When Mn substituting for Cr in HfWCr4 (space group F-43m) (1 in 16) is calculated with DFT-PBEsol, the substitutional energy is -0.14 eV.
We ran DFT-HSE06 on a Fe atom occupying a Cr lattice site (14-fold site) in V4MoCr3 (space group Pmmm) (1 in every 12 substituted) and found that its substitutional energy is -0.57 eV.
We ran DFT-HSE06 on a Zn atom occupying a Ga lattice site in Sc4Rh2PtGa (space group R-3m) (1 in every 4 substituted) and found that its substitutional energy is 0.42 eV.
We ran PET-OMAD-S (machine-learned potential) on a Ga atom occupying a Cu lattice site in stannite Cu2ZnSiTe4 (space group I-42m) (1 in every 8 substituted) and found that its substitutional energy is 0.79 eV.
When a Pb atom occupying a Ge lattice site (site 2 of 3) in LaYRh2Ge4 (space group C2/m) (1 in every 16 substituted) is calculated with PET-OMAD-S (machine-learned potential), the substitutional energy is 1.22 eV.
We ran PBEsol+D3 on a Si atom occupying an Al lattice site (site 2 of 3) in ordered Ga0.625Al0.375As (space group R3m) (1 in every 9 substituted) (remark: doubtful: it includes the strain energy of another functional's geometry) and found that its substitutional energy is 1.57 eV.
When a Be atom occupying an Al lattice site (site 4 of 5) in ordered Ga0.375Al0.625P0.25As0.75 (space group R3m) (1 in every 15 substituted) is calculated with DFT-r2SCAN, the substitutional energy is 1.39 eV.
When a Cd atom occupying an Ir lattice site in Ba2IrO4 (space group I4/mmm) (1 in every 5 substituted) is calculated with DFT-PBEsol, the substitutional energy is -1.42 eV.
We ran DFT-PBEsol on a Si atom occupying an Al lattice site in Mo3Co3Al2 (space group R32) (1 in every 8 substituted) and found that its substitutional energy is -0.05 eV.
When Bi substituting for Sb (site 2 of 2) in SbS2 (space group C2/m) (1 in 12) is calculated with r2SCAN+D3(BJ), the substitutional energy is -0.29 eV.
When a Pt atom occupying a Ni lattice site in NiRhF6 (space group R-3) (1 in every 4 substituted) is calculated with DFT-r2SCAN, the substitutional energy is 2.72 eV.
When a Pb atom occupying an In lattice site (next to 4 As) in In3Ga3As5Sb (space group Pmm2) (1 in every 6 substituted) is calculated with DFT-PBEsol (remark: doubtful), the substitutional energy is 1.06 eV.
We ran rev-vdW-DF2 on Cd substituting for Ag in AgCl (space group P42/mnm) (1 in 16) (remark: doubtful: it includes the strain energy of another functional's geometry) and found that its substitutional energy is -0.03 eV.
When a Ti atom occupying a vanadium lattice site in VWSn (space group I4/mmm) (1 in every 10 substituted) is calculated with PET-MAD-S 1.6 (machine-learned potential), the substitutional energy is -0.37 eV.
When a Ga atom occupying a Pt lattice site (6-fold site) in LaPt4Ni (space group P-31m) (1 in every 24 substituted) is calculated with r2SCAN+SOC (remark: doubtful: it includes the strain energy of another functional's geometry), the substitutional energy is -0.43 eV.
When a Sb atom occupying a Mg lattice site in antifluorite Mg2Ge (1 in every 32 substituted) is calculated with mBEEF, the substitutional energy is 1.99 eV.